Formula, Symmetry, Method, Cell volume per atom [Å³/atom]
rhombohedral CaSnF4, R-3m, PBE, 15.8
Bi2Sb2As3Br3, Cm, PBE+D3(BJ), 28.2